Computed values

The ligand transfer F* + Sn(acac)2 → acac* + SnF(acac), which hands acac to a top Si atom (originally bonded to 3 N and 1 F) on β-Si3N4(0001) with F and NH coverages of 6.0 and 6.0 nm⁻², respectively (1.50 nm² cell) was studied in rev-vdW-DF2//r2SCAN+rVV10 (remark: r2SCAN+rVV10 missed its lab check on barriers; a lower path may exist), where its activation barrier (from the adsorbed state) equals 2.01 eV, its transition-state energy (relative to the separated reactants) equals 1.42 eV, its reverse barrier (from the adsorbed products) equals 1.55 eV and its overall barrier (largest rise from any state to a later one, desorption included) equals 2.01 eV.
a-InGaZnO4 cooled at a rate of 3 × 10¹² K/s (defect-free, quenched sample 1) was studied in LAK ΔSCF on r2SCAN geometries (remark: such values missed their lab check; a learned potential made the glass), where its change in the mean binding-energy difference O 1s less In 3d (relative to crystalline In2O3) equals 0.15 eV, its change in the mean binding-energy difference O 1s less Ga 2p (relative to crystalline β-Ga2O3) equals -0.29 eV and its change in the mean binding-energy difference O 1s less Zn 2p (relative to crystalline ZnO) equals -0.34 eV.
the fcc Ir(111) / about 10 Å of melt-quenched Ti2ON / fcc Ir(111) junction (mean of 3 small samples, listed from the bottom up, close-packed rows parallel, the two leads aligned) was studied in r2SCAN + Landauer transport (remark: this method missed its lab check on sharp joins of pure metals; a learned potential made the glass), where its specific resistance equals 6.81 fΩ m².
Within scalar-relativistic ωB97M-V, the isolated neutral Ir–Ir diatomic system (lowest electronic state found, relative to the separate atoms) (remark: not checked against measurements; lacks spin-orbit coupling, which matters here) is found to have an interaction energy (1.1 Å apart) of 186.1 eV, an interaction energy (1.2 Å apart) of 112.1 eV, an interaction energy (1.3 Å apart) of 66.66 eV, an interaction energy (1.4 Å apart) of 38.85 eV, an interaction energy (1.5 Å apart) of 21.85 eV and an interaction energy (1.6 Å apart) of 11.55 eV.
Within rev-vdW-DF2//r2SCAN+rVV10, (2,4-dimethylpentadienyl)(ethylcyclopentadienyl)ruthenium adsorbed on α-cristobalite SiO2(101) with 2.4 OSiMe3 and 2.4 OH per nm² (coverage 0.61 per nm², intact) (remark: not checked against measurements; distant slab atoms move, so it may depend on the cell's size; one of several forms of this termination) is found to have an adsorption energy (negative if bound) of -0.51 eV.
a free-standing (-111) film of 3 cation layers cut from monoclinic (P21/c) HfO2 (with 4 H2O taken up on each face per 44 Å² cell) was studied in LDA on r2SCAN+rVV10 geometries (remark: the same calculation in r2SCAN+rVV10 missed its lab check), where its surface energy (mean of both faces, relative to the crystal and free H2O at 0 K) equals -0.84 J/m2 and its energy change from the bare film (per H2O taken up, negative if favorable) equals -1.522 eV.
B on Si's site next to O on C's site in 4H-SiC (P63mc) (in its lowest form at each charge) was studied in DD-r2SCAN (remark: not checked against measurements), where its transition level above valence band (+1/0) equals 2.93 eV, its pressure coefficient of the transition level's height above the valence band (+1/0) equals 6 meV/GPa and its pressure coefficient of the transition level's depth below the conduction band (+1/0) equals -3 meV/GPa.
the bond scission of adsorbed CH3C(CH3)OH that gives CH3C(CH3)O* and H* on ruthenium (0001) was studied in r2SCAN+rVV10//rev-vdW-DF2 (remark: the same calculation in rev-vdW-DF2 missed its lab check), where its activation barrier from the adsorbed reactant equals 0.82 eV.
A Zn atom (with a share of the trapped electrons; neighbours O at 2.03, 2.03 and 2.07 Å; nearest metal In at 2.62 Å; 2.39 Å from the defect) at interstitial H (charge -1; as a hydroxyl; nearest metals Zn at 2.4 Å, In at 2.6 Å, Zn at 2.6 Å, In at 2.7 Å and Zn at 2.9 Å) in amorphous In-Ga-Zn oxide (In:Ga:Zn = 5:1:3) was studied in r2SCAN ΔSCF (remark: not checked against measurements; a learned potential made the glass; it may ionize in a larger cell; metals trap two of the electrons, and in HSE06 such forms are almost never as stable as charge +1; includes a lasting rearrangement of the glass; without the cell's charged background, about 0.2 eV higher per unit of positive charge), where its core-level Zn 2p binding-energy shift (relative to its element's mean in the defect-free film) equals 0.11 eV.
Within transition-state theory on optB88-vdW//r2SCAN+rVV10, (cyclopentadienyl)indium adsorbed on amorphous Al2O3 with 7.2 OH per nm² (1.11 nm² cell, gas at 10 Pa) (remark: not checked against measurements; one patch of a glass that a learned potential made; the adsorbed molecule has a nearly broken bond; the slab has a lower form) is found to have a log10 of the equilibrium fractional coverage by the intact molecule, ignoring reactions (250 °C) of -2.9.
Within r2SCAN+rVV10, the etch step (*Si)2(*SiF)SiF + MeOH(g) → (*Si)2(*SiF)Si(OCH3) + HF(g) (MeOH replacing F) on fluorine-passivated Si(100)-2×1 surface with one fluorine atom on each dimer atom (1.18 nm² cell) is found to have a zero-point correction to the activation barrier (from the adsorbed state) of -0.05 eV, a zero-point correction to the transition-state energy (relative to the separated reactants) of 0.01 eV, a zero-point correction to the adsorption energy before reaction of 0.05 eV and a zero-point correction to the reaction energy (from the separated reactants to the separated products) of -0.06 eV.
Within ωB97M-V/SMD//B3LYP-D4 with 12 explicit outer waters, the aqueous equilibrium [Pt(H2O)4]²⁺ + NH2OH ⇌ [Pt(NH2OH)(H2O)3]²⁺ + H2O (ligand, in any protonation state: hydroxylamine) (remark: this method missed its lab check; the method's mean absolute error on like measurements is 1.8 log units) is found to have a log10 of the binding constant at 25 °C of 11.6 and a standard Gibbs energy of reaction at 25 °C of -66.1 kJ/mol.